Relaxed structures from a DFT study of SiH3 adsorbed on Ni/Si-terminated NiSi(111) precovered with 7.8 Ni per nm²

They can include metastable forms and reference structures, such as a clean host or a free molecule. Learned potentials proposed many of the starting structures, and made any amorphous part.

A slab (H3Ni51Si49), relaxed in rev-vdW-DF2 with the first 51 atoms held:
103
Lattice="12.2077 0 0 -3.6401 9.4845 0 0 0 25" pbc="T T F"
Si 10.925 0.632 6
Si 5.643 3.794 6
Si 0.36 6.955 6
Ni 10.224 2.833 6.214
Ni 4.942 5.995 6.214
Ni -0.341 9.156 6.214
Si 5.426 0.475 6.349
Si 0.144 3.637 6.349
Si 7.069 6.798 6.349
Si 1.746 1.488 6.425
Si 8.671 4.65 6.425
Si 3.389 7.811 6.425
Ni 3.874 2.291 6.56
Ni -1.409 5.453 6.56
Ni 5.516 8.614 6.56
Si 8.455 1.331 6.774
Si 3.172 4.492 6.774
Si -2.11 7.654 6.774
Ni 6.365 2.25 7.511
Ni 1.083 5.412 7.511
Ni 8.008 8.573 7.511
Ni -0.119 1.743 7.78
Ni 6.806 4.905 7.78
Ni 1.523 8.066 7.78
Si 9.998 2.662 8.517
Si 4.716 5.824 8.517
Si -0.567 8.985 8.517
Ni 2.372 1.702 8.731
Ni 9.297 4.863 8.731
Ni 4.015 8.025 8.731
Si 6.102 0.357 8.942
Si 4.499 2.505 8.866
Si 0.82 3.518 8.942
Si -0.783 5.667 8.866
Si 7.745 6.68 8.942
Si 6.142 8.828 8.866
Ni 8.229 1.16 9.077
Ni 2.947 4.321 9.077
Ni -2.336 7.483 9.077
Si 0.603 0.2 9.291
Si 7.528 3.361 9.291
Si 2.246 6.522 9.291
Ni 10.721 1.119 10.028
Ni 5.438 4.28 10.028
Ni 0.156 7.441 10.028
Ni 4.236 0.612 10.296
Ni -1.046 3.773 10.296
Ni 5.879 6.934 10.296
Si 2.147 1.531 11.033
Si 9.072 4.692 11.033
Si 3.789 7.854 11.033
Ni 6.721 0.578 11.248
Ni 1.456 3.738 11.234
Ni 8.37 6.894 11.243
Si 8.854 1.38 11.409
Si 5.215 2.388 11.421
Si -0.07 5.545 11.418
Si -1.701 7.685 11.441
Si 6.865 8.709 11.411
Si 3.597 4.532 11.47
Ni 0.413 0.041 11.63
Ni 7.33 3.212 11.617
Ni 2.052 6.352 11.618
Si -0.342 2.237 11.786
Si 6.55 5.396 11.794
Si 1.288 8.551 11.79
Ni 9.768 3.136 12.593
Ni 4.451 6.319 12.63
Ni -0.802 9.453 12.585
Ni 3.382 2.552 12.741
Ni -1.922 5.71 12.727
Ni 5.006 8.89 12.699
Si 6.478 0.26 13.549
Si 1.175 3.436 13.508
Si 8.093 6.587 13.521
Ni 5.839 2.45 13.675
Ni 0.504 5.637 13.671
Ni 7.431 8.805 13.674
Si 9.619 1.075 13.902
Ni -0.496 1.91 13.996
Ni 6.402 5.041 13.991
Si -0.969 7.337 14.033
Ni 1.126 8.212 13.986
Si 0.938 0.143 14.097
Si 7.882 3.304 14.077
Si 2.564 6.442 14.123
Si 4.333 4.107 14.155
Si 4.188 1.003 14.395
Si -1.104 4.189 14.44
Si 5.814 7.331 14.354
Ni 2.127 1.923 14.816
Ni 9.049 5.089 14.831
Ni 3.777 8.218 14.836
Ni 2.362 4.413 15.113
Ni -2.896 7.595 15.098
Ni 7.756 1.204 15.205
Ni 9.636 2.743 15.391
Ni 4.382 5.95 15.376
Ni -0.918 9.1 15.371
H 8.607 1.864 16.403
Si 4.665 9.014 16.707
H 6.117 8.945 17.071
H 3.924 8.992 18.016

A slab (H3Ni51Si49), relaxed in rev-vdW-DF2 with the first 51 atoms held:
103
Lattice="12.2077 0 0 -3.6401 9.4845 0 0 0 25" pbc="T T F"
Si 10.925 0.632 6
Si 5.643 3.794 6
Si 0.36 6.955 6
Ni 10.224 2.833 6.214
Ni 4.942 5.995 6.214
Ni -0.341 9.156 6.214
Si 5.426 0.475 6.349
Si 0.144 3.637 6.349
Si 7.069 6.798 6.349
Si 1.746 1.488 6.425
Si 8.671 4.65 6.425
Si 3.389 7.811 6.425
Ni 3.874 2.291 6.56
Ni -1.409 5.453 6.56
Ni 5.516 8.614 6.56
Si 8.455 1.331 6.774
Si 3.172 4.492 6.774
Si -2.11 7.654 6.774
Ni 6.365 2.25 7.511
Ni 1.083 5.412 7.511
Ni 8.008 8.573 7.511
Ni -0.119 1.743 7.78
Ni 6.806 4.905 7.78
Ni 1.523 8.066 7.78
Si 9.998 2.662 8.517
Si 4.716 5.824 8.517
Si -0.567 8.985 8.517
Ni 2.372 1.702 8.731
Ni 9.297 4.863 8.731
Ni 4.015 8.025 8.731
Si 6.102 0.357 8.942
Si 4.499 2.505 8.866
Si 0.82 3.518 8.942
Si -0.783 5.667 8.866
Si 7.745 6.68 8.942
Si 6.142 8.828 8.866
Ni 8.229 1.16 9.077
Ni 2.947 4.321 9.077
Ni -2.336 7.483 9.077
Si 0.603 0.2 9.291
Si 7.528 3.361 9.291
Si 2.246 6.522 9.291
Ni 10.721 1.119 10.028
Ni 5.438 4.28 10.028
Ni 0.156 7.441 10.028
Ni 4.236 0.612 10.296
Ni -1.046 3.773 10.296
Ni 5.879 6.934 10.296
Si 2.147 1.531 11.033
Si 9.072 4.692 11.033
Si 3.789 7.854 11.033
Ni 6.728 0.574 11.24
Ni 1.445 3.739 11.243
Ni 8.369 6.897 11.24
Si 8.863 1.373 11.443
Si 5.206 2.386 11.427
Si 3.585 4.532 11.443
Si -0.076 5.554 11.41
Si 6.847 8.708 11.416
Si -1.697 7.674 11.455
Ni 0.408 0.027 11.598
Ni 7.332 3.204 11.627
Ni 2.052 6.362 11.625
Si -0.359 2.228 11.791
Si 6.57 5.397 11.8
Si 1.293 8.552 11.792
Ni 9.759 3.143 12.59
Ni 4.483 6.302 12.584
Ni -0.807 9.467 12.557
Ni 3.34 2.571 12.748
Ni -1.912 5.727 12.725
Ni 5 8.887 12.728
Si 6.439 0.259 13.518
Si 1.19 3.408 13.522
Si 8.097 6.617 13.52
Ni 0.546 5.611 13.645
Ni 5.793 2.494 13.677
Ni 7.436 8.827 13.661
Si 0.957 0.183 13.985
Ni -0.526 1.907 13.991
Si 4.306 4.196 14.049
Ni 6.41 5.083 14.012
Ni 1.063 8.193 13.985
Si 9.592 1.016 14.053
Si 7.868 3.344 14.097
Si 2.594 6.483 14.085
Si 4.171 1.006 14.309
Si -1.093 4.188 14.394
Si -0.968 7.096 14.366
Si 5.82 7.376 14.411
Ni 9.074 5.138 14.837
Ni 3.761 8.273 14.844
Ni 2.171 2.012 14.954
Ni 7.656 1.296 15.084
Ni 2.379 4.46 15.136
Ni 9.25 7.675 15.109
Ni 9.648 2.801 15.349
Ni -0.933 9.123 15.27
Ni 4.373 5.97 15.367
H 1.913 2.595 16.427
Si 1.878 0.922 16.936
H 0.466 0.833 17.423
H 2.775 1.048 18.129

A slab (H3Ni51Si49), relaxed in rev-vdW-DF2 with the first 51 atoms held:
103
Lattice="12.2077 0 0 -3.6401 9.4845 0 0 0 25" pbc="T T F"
Si 10.925 0.632 6
Si 5.643 3.794 6
Si 0.36 6.955 6
Ni 10.224 2.833 6.214
Ni 4.942 5.995 6.214
Ni -0.341 9.156 6.214
Si 5.426 0.475 6.349
Si 0.144 3.637 6.349
Si 7.069 6.798 6.349
Si 1.746 1.488 6.425
Si 8.671 4.65 6.425
Si 3.389 7.811 6.425
Ni 3.874 2.291 6.56
Ni -1.409 5.453 6.56
Ni 5.516 8.614 6.56
Si 8.455 1.331 6.774
Si 3.172 4.492 6.774
Si -2.11 7.654 6.774
Ni 6.365 2.25 7.511
Ni 1.083 5.412 7.511
Ni 8.008 8.573 7.511
Ni -0.119 1.743 7.78
Ni 6.806 4.905 7.78
Ni 1.523 8.066 7.78
Si 9.998 2.662 8.517
Si 4.716 5.824 8.517
Si -0.567 8.985 8.517
Ni 2.372 1.702 8.731
Ni 9.297 4.863 8.731
Ni 4.015 8.025 8.731
Si 6.102 0.357 8.942
Si 4.499 2.505 8.866
Si 0.82 3.518 8.942
Si -0.783 5.667 8.866
Si 7.745 6.68 8.942
Si 6.142 8.828 8.866
Ni 8.229 1.16 9.077
Ni 2.947 4.321 9.077
Ni -2.336 7.483 9.077
Si 0.603 0.2 9.291
Si 7.528 3.361 9.291
Si 2.246 6.522 9.291
Ni 10.721 1.119 10.028
Ni 5.438 4.28 10.028
Ni 0.156 7.441 10.028
Ni 4.236 0.612 10.296
Ni -1.046 3.773 10.296
Ni 5.879 6.934 10.296
Si 2.147 1.531 11.033
Si 9.072 4.692 11.033
Si 3.789 7.854 11.033
Ni 6.729 0.565 11.274
Ni 1.442 3.74 11.259
Ni 8.363 6.901 11.254
Si 8.864 1.369 11.449
Si 5.229 2.389 11.413
Si -0.094 5.545 11.395
Si -1.709 7.69 11.443
Si 6.829 8.709 11.449
Si 3.592 4.486 11.46
Ni 0.405 0.04 11.63
Ni 7.34 3.204 11.646
Ni 2.045 6.329 11.556
Si -0.331 2.24 11.805
Si 6.59 5.391 11.778
Si 1.289 8.539 11.79
Ni 4.508 6.297 12.494
Ni 9.794 3.131 12.577
Ni -0.799 9.449 12.583
Ni 3.38 2.523 12.684
Ni -1.931 5.723 12.729
Ni 4.959 8.899 12.819
Si 8.06 6.555 13.537
Si 6.464 0.207 13.58
Si 1.236 3.503 13.577
Ni 0.506 5.663 13.612
Ni 5.827 2.428 13.661
Ni 7.45 8.801 13.68
Si 2.625 6.441 13.84
Ni 6.355 4.967 13.939
Si 9.664 1.062 14.016
Ni -0.456 1.95 14.024
Ni 1.118 8.19 13.986
Si 0.966 0.206 14.097
Si 7.898 3.302 14.09
Si -0.974 7.328 14.062
Si 5.788 7.338 14.334
Si 4.193 1.002 14.385
Si -1.088 4.224 14.415
Si 4.17 3.723 14.517
Ni 2.226 2.055 14.886
Ni 9.059 5.103 14.855
Ni 3.653 8.159 15.02
Ni 7.741 1.25 15.081
Ni 4.416 5.815 15.113
Ni -2.912 7.62 15.072
Ni 2.224 4.704 15.301
Ni -0.922 9.132 15.337
Ni 9.683 2.806 15.376
H 2.74 8.104 16.463
H 1.697 5.869 16.689
Si 3.111 6.547 16.736
H 3.546 6.529 18.166

A slab (H3Ni51Si49), relaxed in rev-vdW-DF2 with the first 51 atoms held:
103
Lattice="12.2077 0 0 -3.6401 9.4845 0 0 0 25" pbc="T T F"
Si 10.925 0.632 6
Si 5.643 3.794 6
Si 0.36 6.955 6
Ni 10.224 2.833 6.214
Ni 4.942 5.995 6.214
Ni -0.341 9.156 6.214
Si 5.426 0.475 6.349
Si 0.144 3.637 6.349
Si 7.069 6.798 6.349
Si 1.746 1.488 6.425
Si 8.671 4.65 6.425
Si 3.389 7.811 6.425
Ni 3.874 2.291 6.56
Ni -1.409 5.453 6.56
Ni 5.516 8.614 6.56
Si 8.455 1.331 6.774
Si 3.172 4.492 6.774
Si -2.11 7.654 6.774
Ni 6.365 2.25 7.511
Ni 1.083 5.412 7.511
Ni 8.008 8.573 7.511
Ni -0.119 1.743 7.78
Ni 6.806 4.905 7.78
Ni 1.523 8.066 7.78
Si 9.998 2.662 8.517
Si 4.716 5.824 8.517
Si -0.567 8.985 8.517
Ni 2.372 1.702 8.731
Ni 9.297 4.863 8.731
Ni 4.015 8.025 8.731
Si 6.102 0.357 8.942
Si 4.499 2.505 8.866
Si 0.82 3.518 8.942
Si -0.783 5.667 8.866
Si 7.745 6.68 8.942
Si 6.142 8.828 8.866
Ni 8.229 1.16 9.077
Ni 2.947 4.321 9.077
Ni -2.336 7.483 9.077
Si 0.603 0.2 9.291
Si 7.528 3.361 9.291
Si 2.246 6.522 9.291
Ni 10.721 1.119 10.028
Ni 5.438 4.28 10.028
Ni 0.156 7.441 10.028
Ni 4.236 0.612 10.296
Ni -1.046 3.773 10.296
Ni 5.879 6.934 10.296
Si 2.147 1.531 11.033
Si 9.072 4.692 11.033
Si 3.789 7.854 11.033
Ni 6.728 0.574 11.239
Ni 1.445 3.739 11.243
Ni 8.369 6.897 11.24
Si 8.863 1.373 11.443
Si 5.206 2.386 11.427
Si 3.585 4.532 11.443
Si -0.076 5.555 11.41
Si 6.848 8.708 11.416
Si -1.697 7.674 11.455
Ni 0.408 0.028 11.598
Ni 7.332 3.204 11.627
Ni 2.052 6.362 11.625
Si -0.358 2.228 11.791
Si 6.57 5.397 11.8
Si 1.293 8.552 11.791
Ni 9.76 3.142 12.59
Ni 4.483 6.302 12.584
Ni -0.807 9.467 12.558
Ni 3.34 2.571 12.747
Ni -1.912 5.728 12.725
Ni 5 8.886 12.728
Si 6.44 0.258 13.518
Si 1.19 3.408 13.522
Si 8.097 6.617 13.52
Ni 0.546 5.611 13.645
Ni 5.793 2.493 13.677
Ni 7.436 8.827 13.661
Si 0.957 0.182 13.986
Ni -0.525 1.907 13.991
Si 4.306 4.195 14.049
Ni 6.41 5.082 14.012
Ni 1.064 8.193 13.985
Si 9.592 1.016 14.052
Si 7.868 3.343 14.097
Si 2.594 6.483 14.085
Si 4.171 1.005 14.308
Si -1.093 4.187 14.394
Si -0.967 7.095 14.367
Si 5.821 7.375 14.41
Ni 9.075 5.137 14.837
Ni 3.762 8.272 14.843
Ni 2.172 2.012 14.953
Ni 7.657 1.296 15.084
Ni 2.38 4.459 15.136
Ni 9.251 7.674 15.109
Ni 9.649 2.801 15.349
Ni -0.932 9.122 15.271
Ni 4.373 5.969 15.366
H 1.921 2.599 16.426
Si 1.891 0.927 16.939
H 0.484 0.837 17.437
H 2.796 1.058 18.126

A slab (H3Ni51Si49), relaxed in rev-vdW-DF2 with the first 51 atoms held:
103
Lattice="12.2077 0 0 -3.6401 9.4845 0 0 0 25" pbc="T T F"
Si 10.925 0.632 6
Si 5.643 3.794 6
Si 0.36 6.955 6
Ni 10.224 2.833 6.214
Ni 4.942 5.995 6.214
Ni -0.341 9.156 6.214
Si 5.426 0.475 6.349
Si 0.144 3.637 6.349
Si 7.069 6.798 6.349
Si 1.746 1.488 6.425
Si 8.671 4.65 6.425
Si 3.389 7.811 6.425
Ni 3.874 2.291 6.56
Ni -1.409 5.453 6.56
Ni 5.516 8.614 6.56
Si 8.455 1.331 6.774
Si 3.172 4.492 6.774
Si -2.11 7.654 6.774
Ni 6.365 2.25 7.511
Ni 1.083 5.412 7.511
Ni 8.008 8.573 7.511
Ni -0.119 1.743 7.78
Ni 6.806 4.905 7.78
Ni 1.523 8.066 7.78
Si 9.998 2.662 8.517
Si 4.716 5.824 8.517
Si -0.567 8.985 8.517
Ni 2.372 1.702 8.731
Ni 9.297 4.863 8.731
Ni 4.015 8.025 8.731
Si 6.102 0.357 8.942
Si 4.499 2.505 8.866
Si 0.82 3.518 8.942
Si -0.783 5.667 8.866
Si 7.745 6.68 8.942
Si 6.142 8.828 8.866
Ni 8.229 1.16 9.077
Ni 2.947 4.321 9.077
Ni -2.336 7.483 9.077
Si 0.603 0.2 9.291
Si 7.528 3.361 9.291
Si 2.246 6.522 9.291
Ni 10.721 1.119 10.028
Ni 5.438 4.28 10.028
Ni 0.156 7.441 10.028
Ni 4.236 0.612 10.296
Ni -1.046 3.773 10.296
Ni 5.879 6.934 10.296
Si 2.147 1.531 11.033
Si 9.072 4.692 11.033
Si 3.789 7.854 11.033
Ni 6.723 0.57 11.232
Ni 1.455 3.744 11.233
Ni 8.371 6.899 11.227
Si 8.858 1.385 11.427
Si 5.222 2.386 11.411
Si 3.592 4.535 11.444
Si -0.066 5.55 11.416
Si -1.704 7.695 11.434
Si 6.847 8.708 11.423
Ni 0.402 0.048 11.625
Ni 7.339 3.212 11.618
Ni 2.056 6.364 11.625
Si -0.345 2.243 11.78
Si 6.563 5.396 11.791
Si 1.275 8.553 11.801
Ni 4.474 6.309 12.602
Ni -0.814 9.456 12.585
Ni 3.382 2.551 12.726
Ni 9.748 3.148 12.655
Ni -1.921 5.726 12.711
Ni 4.989 8.897 12.732
Si 6.432 0.245 13.515
Si 1.176 3.45 13.509
Si 8.077 6.631 13.5
Ni 5.819 2.466 13.667
Ni 0.522 5.662 13.669
Ni 7.428 8.837 13.675
Si 9.604 1.077 13.935
Ni -0.497 1.919 13.976
Si 4.328 4.173 14.04
Ni 6.404 5.095 13.999
Ni 1.103 8.23 14.012
Si 0.941 0.163 14.088
Si 7.841 3.356 14.133
Si 2.587 6.503 14.105
Si -0.985 7.332 14.056
Si 4.173 1.029 14.404
Si -1.087 4.221 14.402
Si 5.816 7.382 14.411
Ni 2.123 1.947 14.823
Ni 9.057 5.134 14.803
Ni 3.773 8.275 14.876
Ni 7.681 1.275 15.073
Ni 2.392 4.453 15.087
Ni -2.92 7.62 15.094
Ni 9.68 2.796 15.398
Ni 4.371 5.953 15.358
Ni -0.929 9.117 15.367
Si 9.026 1.143 16.889
H 10.074 2.427 16.931
H 9.968 0.014 17.15
H 8.23 1.409 18.133
